First-principles data

- In2GaSe3 in Cm, sheet, 1 layer: PET-OMat-S+D3(BJ) (machine-learned potential) cleaving energy 0.31 J m-2
- SmOCl in #129, neutral vacancy on the O sublattice, 24-atom host supercell: DFT-PBEsol average nearest-neighbor outward relaxation at the defect site 0.166 Å, max. displacement of host atoms 0.177 Å
- perovskite KMgF3 in #221, Ga dopant on a Mg site, 1/8 substitution: DFT-PBEsol net spin magnetization integrated over the cell 0.999 Bohr magnetons
- pyrite-type PtSb2 in Pa-3, (001) surface, 6.5 Å film: DFT (LDA) (remark: doubtful: it includes the strain energy of another functional's geometry) γ_surf 0.88 J m-2
- NaAg3Li4S4 in #215: DFT-PBE directional harmonic mean hole mass ⟨1/mh*⟩⁻¹ 0.476 m₀, Voigt–Reuss–Hill shear modulus 17.22 GPa, polycrystalline Young's modulus (Hill) 46.04 GPa, maximum zone-centre vibrational frequency of the computational cell 319.5 cm^-1, mixing energy relative to NaLiS and AgLiS in the F-43m structure 2.042 meV atom⁻¹, ν (Hill average) 0.337
- Al2O3 in #148, neutral vacancy on the Al sublattice (site 2 of 3), 40-atom host supercell: DFT (LDA) average nearest-neighbor outward relaxation at the defect site 0.108 Å, max. displacement of host atoms 0.340 Å
- PdPt in #129, (100) slab, 5.5 Å thick layer: DFT-PBE workfunction 5.16 eV
- TaNbCN in #156: DFT-PBEsol volume per atom 10.7 Å³/atom
- W4S7Se in #156, As dopant on a S site (site 7 of 7), 1/21 substitution: DFT (LDA) (remark: doubtful: it includes the strain energy of another functional's geometry) energy of substitution 2.20 eV
- InSbTe3 in R3m, sheet, 2 layers: PBE+D3(BJ) cleaving energy 0.48 J m-2
- zinc-blende InN, (110) slab, 7.1 Å thick layer: DFT-r2SCAN CBM depth below vacuum 4.65 eV; vs expt.: InN (P63mc): electron affinity 5.8 eV
- HfZrS3Te in #8, free-standing 2D crystal, 5L: DFT (LDA) density of states within about 0.2 eV of the Fermi energy 0.117 states/eV per atom
- Nb3MoCrN5 in #156, S dopant on a N site (site 3 of 5), 5% S doping: DFT-PBEsol unit-cell parameter a 2.902 Å, unit-cell parameter c 14.01 Å, average bond length at the dopant site (6 nearest neighbors) 2.312 Å, relative variation of the volume per atom 2.238 %
- Rh2O3(II)-type In2O3, (010) slab, 5.6 Å thick layer: DFT-PBE γ_surf 1.17 J m-2
- MgCuAl2 in #63, Cd dopant on an Al site, 1/16 substitution: DFT-r2SCAN density of states within about 0.4 eV of the Fermi energy 0.263 states/eV per atom
- Ge18SnSi in Cm: DFT (LDA) mixing energy relative to Ge9Si and Ge9Sn in the R3m structure 0.323 meV atom⁻¹
- TaNb4VN6 in #174: BLYP calculated band gap Eg 0.00 eV
- WMoO4 in #65, (100) slab, 7.0 Å thick layer: PW91 (remark: doubtful: it includes the strain energy of another functional's geometry) γ_surf 1.37 J m-2
- W2MoS4Se2 in Cm, sheet, 1 layer: MACE-MPA-0+D3(BJ) (machine-learned potential) ΔHf -0.75 eV atom⁻¹
- In2Te5 in Cmc21: HSE06@PBE calculated minimum direct band gap 1.275 eV
- SnSi11 in #8: GFN1-xTB (tight binding) compression modulus 81 GPa
- Sr2CuO3 in Immm: DFT-r2SCAN density of states within about 0.2 eV of the Fermi energy 0.120 states/eV per atom
- In3PSb2 in #44, (010) slab, 13.4 Å thick layer: PBE+D3(BJ) CBM depth below vacuum 4.18 eV
- hexagonal CdS, (10-10) slab, 3.6 Å thick layer: r2SCAN+D4 calculated minimum direct band gap 2.393 eV; vs expt.: bulk CdS (hexagonal, P63mc): band gap 2.42 eV